Computed values

We ran r2SCAN+rVV10 shifted to the HSE06 gap on K<sub>2</sub>AgZnCl<sub>5</sub> [#36] and found that its static refractive index n(0) is 1.72, its clamped-ion dielectric permittivity ε(∞) is 2.97, its refractive index at 589 nm is 1.75, its Δn(λ → ∞) is 0.013, its birefringence at 589 nm is 0.014 and its reciprocal dispersive power is 42.
When ClF2HPb [P21/m, monoclinic] is calculated with r2SCAN shifted to the HSE06 gap, the static refractive index n(0) is 1.90, the clamped-ion dielectric permittivity ε(∞) is 3.63, the refractive index at 589 nm is 1.95, the Δn(λ → ∞) is 0.114, the birefringence at 589 nm is 0.128 and the reciprocal dispersive power is 30.
We ran r2SCAN+rVV10 shifted to the HSE06 gap on C18H15N3O4 [P-1] and found that its static refractive index n(0) is 1.83, its clamped-ion dielectric permittivity ε(∞) is 3.34, its refractive index at 589 nm is 1.89, its Δn(λ → ∞) is 0.517, its birefringence at 589 nm is 0.606 and its reciprocal dispersive power is 15.
We ran r2SCAN shifted to the HSE06 gap + spin-orbit coupling on Li<sub>2</sub>BeI<sub>4</sub> [#121] and found that its static refractive index n(0) is 1.87, its clamped-ion dielectric permittivity ε(∞) is 3.51, its refractive index at 589 nm is 1.92, its Δn(λ → ∞) is 0.016, its birefringence at 589 nm is 0.017 and its reciprocal dispersive power is 27.
We ran r2SCAN+U shifted to the HSE06 gap on ZnFeSnO<sub>4</sub> [#74] and found that its static refractive index n(0) is 2.01, its clamped-ion dielectric permittivity ε(∞) is 4.05, its refractive index at 589 nm is 2.07, its Δn(λ → ∞) is 0.028, its birefringence at 589 nm is 0.034 and its direct absorption edge (α = 1 μm⁻¹) is 2.76 eV.
When Rb2AsHCl6 [Cm] is calculated with r2SCAN+rVV10 shifted to the HSE06 gap, the static refractive index n(0) is 1.86, the clamped-ion dielectric permittivity ε(∞) is 3.45, the refractive index at 589 nm is 1.91, the Δn(λ → ∞) is 0.101, the birefringence at 589 nm is 0.111 and the reciprocal dispersive power is 22.
We ran r2SCAN shifted to the HSE06 gap on Na2LiAs [P63/mmc] and found that its static refractive index n(0) is 2.60, its clamped-ion dielectric permittivity ε(∞) is 6.74, its refractive index at 589 nm is 3.04, its Δn(λ → ∞) is 0.071, its birefringence at 589 nm is 0.426 and its direct absorption edge (α = 1 μm⁻¹) is 1.22 eV.
We ran r2SCAN+rVV10 shifted to the HSE06 gap on NH<sub>4</sub>NaS [#166] and found that its static refractive index n(0) is 1.77, its clamped-ion dielectric permittivity ε(∞) is 3.15, its refractive index at 589 nm is 1.82, its Δn(λ → ∞) is 0.017, its birefringence at 589 nm is 0.017 and its reciprocal dispersive power is 23.
We ran r2SCAN+rVV10 shifted to the HSE06 gap on C6H15NO4 [C2] and found that its static refractive index n(0) is 1.55, its clamped-ion dielectric permittivity ε(∞) is 2.40, its refractive index at 589 nm is 1.56, its Δn(λ → ∞) is 0.052, its birefringence at 589 nm is 0.055 and its reciprocal dispersive power is 73.
When Eu<sub>6</sub>NpO<sub>12</sub> [#148] is calculated with r2SCAN shifted to the HSE06 gap, the static refractive index n(0) is 2.11, the clamped-ion dielectric permittivity ε(∞) is 4.45, the refractive index at 589 nm is 2.20, the Δn(λ → ∞) is 0.086, the birefringence at 589 nm is 0.088 and the reciprocal dispersive power is 14.
We ran r2SCAN shifted to the HSE06 gap + spin-orbit coupling on Bi14PdBr16 [P-1] and found that its static refractive index n(0) is 2.85, its clamped-ion dielectric permittivity ε(∞) is 8.10, its refractive index at 589 nm is 3.51, its Δn(λ → ∞) is 0.152, its birefringence at 589 nm is 0.501 and its direct absorption edge (α = 1 μm⁻¹) is 1.38 eV.
We ran r2SCAN shifted to the HSE06 gap + spin-orbit coupling on BiClF<sub>2</sub> [#63] and found that its static refractive index n(0) is 2.15, its clamped-ion dielectric permittivity ε(∞) is 4.60, its refractive index at 589 nm is 2.24, its Δn(λ → ∞) is 0.443, its birefringence at 589 nm is 0.556 and its reciprocal dispersive power is 15.
When AgBiF<sub>4</sub> [#141] is calculated with r2SCAN shifted to the HSE06 gap + spin-orbit coupling, the static refractive index n(0) is 1.79, the clamped-ion dielectric permittivity ε(∞) is 3.21, the refractive index at 589 nm is 1.83, the Δn(λ → ∞) is 0.005, the birefringence at 589 nm is 0.004 and the reciprocal dispersive power is 31.
We ran r2SCAN+rVV10 shifted to the HSE06 gap on C<sub>14</sub>H<sub>14</sub>N<sub>4</sub>O<sub>4</sub> [#2] and found that its static refractive index n(0) is 1.78, its clamped-ion dielectric permittivity ε(∞) is 3.18, its refractive index at 589 nm is 1.84, its Δn(λ → ∞) is 0.487, its birefringence at 589 nm is 0.568 and its reciprocal dispersive power is 16.
When C<sub>2</sub>H<sub>5</sub>O<sub>3</sub>Re [#14] is calculated with r2SCAN+rVV10 shifted to the HSE06 gap, the static refractive index n(0) is 1.85, the clamped-ion dielectric permittivity ε(∞) is 3.42, the refractive index at 589 nm is 1.89, the Δn(λ → ∞) is 0.091, the birefringence at 589 nm is 0.099 and the reciprocal dispersive power is 31.
When ZnMn<sub>3</sub>O<sub>7</sub> [#148] is calculated with r2SCAN+U+rVV10 shifted to the HSE06 gap, the static refractive index n(0) is 2.37, the clamped-ion dielectric permittivity ε(∞) is 5.60, the refractive index at 589 nm is 2.49, the Δn(λ → ∞) is 0.315, the birefringence at 589 nm is 0.362 and the reciprocal dispersive power is 15.